DFT results

CdSnP2 (P-4m2) (at 2 GPa) was studied in PBE, where its volume per atom equals 25.4 Å³ per atom.